First-principles data

Task: estimate the transition-state theory on optB88-vdW//r2SCAN+rVV10 (no better than guessing on published processes) result for the initial uptake of methylsilane with no inhibitor on hydrogen-terminated silicon (100) (2×1, one hydrogen per dimer atom) compared to amorphous SiO2 with 4.1 OH groups per square nanometer (p_precursor = 10 Pa) (remark: r2SCAN+rVV10 missed its lab check on sticking probabilities; first steps on ideal surfaces, not a film's selectivity; one patch of a glass that a learned potential made; the slab has a lower form; this approach missed its lab check on selectivity).
Answer: log10 of the uptake rate on hydrogen-terminated silicon relative to SiO2 at 400 °C -5.9 and log10 of the uptake rate on hydrogen-terminated silicon relative to SiO2 at 500 °C -4.9